Formula & Symmetry & Method & Result \\
\hline
ZnFe7Si4O16 & Pmn21 & r²SCAN+U & atomic volume 11.0 Å³/atom \\
TiGeF$_6$ & P2$_1$3 & r2SCAN & density ρ 2.92 g/cm³; decomposition energy (negative if stable) 6 meV atom⁻¹; cohesive energy per atom 4.82 eV per atom \\
ZnBeGe$_2$N$_4$ & Pc & r2SCAN & shear modulus of elasticity 126 GPa; Young's modulus (Y) 310 GPa \\
Cr$_2$IrNb$_3$O$_{12}$ & I4$_1$md & r²SCAN+U & compression modulus 233 GPa \\